DFT results

With HISS, we obtain for hydrogen interstitial close to the amorphous HfO2/amorphous InGa3Zn2O8 interface (3.3 Å into the amorphous InGa3Zn2O8 from interface 2, bonded to 1 O at charge +1, bonded to 1 O at charge -1) (remark: one site in one model; shallow levels aren't counted; includes a wider rearrangement of the stack; its depth differs with its charge) a stable charge across the gap of amorphous InGa3Zn2O8 of 1 e.